Calculated properties

- nickel diarsenide (C2/c): PBEsol bulk modulus 91 GPa
- N3 Nb2 Ta1 (P-6m2), neutral nitrogen monovacancy (V_N) (next to 6 Nb), relative to the pure elements, supercell of 24 atoms: PET-MAD-S 1.6 (machine-learned potential) defect formation energy 3.4 eV
- TiSiC2 (P63mc), P substituting for C (next to 1 Si and 3 Ti), 1 in 16: PBE0 (remark: doubtful) net spin moment of the cell 0.500 μB, largest spin moment on one atom 0.051 μB
- Co1 Ni2 Pd3(100) slab (C2/m), t_film = 12.8 Å: EAM (force field) surface energy 1.5 J/m2